DFT results

SnS2, 2D slab, bilayer, one layer rotated by 180°, S directly above Sn | PBE+D3(BJ) | ionization potential: 6.74 eV
ordered InSe0.5S0.5, 2D slab, bilayer, parallel stacking, S above a hollow site | PBEsol+D3(BJ) (remark: doubtful) | ionization potential: 5.66 eV
ordered In0.5Ga0.5Se, 2D slab, bilayer, one layer rotated by 180°, Se directly above Ga | PBEsol+D3(BJ) (remark: doubtful) | ionization potential: 5.25 eV
InGaSSe, sheet, two layers, parallel, Se over a hollow | revPBE+D3(BJ) | ionization potential: 5.73 eV
GaS, 2D slab, parallel bilayer, S-on-S stacking | PBE+D3(BJ) | ionization potential: 6.04 eV
PtSe2, 2D slab, parallel bilayer, Se-on-Se stacking | PBE+D3(BJ) | ionization potential: 5.29 eV
ordered In0.5Ga0.5S, 2D slab, bilayer, parallel stacking, S above a hollow site | HSE06@PBE (remark: doubtful) | ionization potential: 6.16 eV
SnO2, 2D slab | r2SCAN+D3(BJ) | ionization potential: 8.80 eV
MoSeTe, 2D slab, bilayer, one layer rotated by 180°, Te directly above Se | revPBE (remark: doubtful) | ionization potential: 5.40 eV
Bi2SeTe2, 2D slab, parallel bilayer, Te-on-Bi stacking | rev-vdW-DF2 (remark: doubtful) | ionization potential: 5.94 eV
WSSe, 2D slab | HSE06@PBE (remark: doubtful) | ionization potential: 5.20 eV
BiInSeTe2, sheet | PBE+D3(BJ) (remark: doubtful) | ionization potential: 5.44 eV
MoS2, 2D slab | rev-vdW-DF2 | ionization potential: 6.13 eV
ZrS2, 2D slab | r²SCAN | ionization potential: 6.71 eV
ZrSSe, 2D slab, bilayer, one layer rotated by 180°, S directly above Se | PBE+D3(BJ) (remark: doubtful) | ionization potential: 5.79 eV
BiSbTe3, sheet, two layers, turned 180°, Te over Te | LDA | ionization potential: 5.15 eV
WS2, sheet | GGA-PBE | ionization potential: 5.57 eV
Bi2S3, 2D slab, untwisted bilayer, S over a subsurface S site of the other layer | LDA | ionization potential: 6.24 eV
SnSe2, 2D slab, double layer, interlayer rotation 180°, Se–Se eclipsed across the interface | PBE+D3(BJ) | ionization potential: 5.93 eV
WSeTe, 2D slab, bilayer, one layer rotated by 180°, Te directly above W | SCAN (remark: doubtful) | ionization potential: 5.48 eV
Bi2SSe2, 2D slab, parallel bilayer, Se-on-Bi stacking | PBEsol+D3(BJ) | ionization potential: 5.51 eV
Bi2Te3, 2D slab | HSEsol | ionization potential: 5.82 eV
GaSe, 2D slab, double layer, interlayer rotation 180°, Se–Se eclipsed across the interface | LAK | ionization potential: 5.87 eV
PtSSe, 2D slab, double layer, interlayer rotation 180°, Se–Se eclipsed across the interface | LDA (remark: doubtful) | ionization potential: 6.04 eV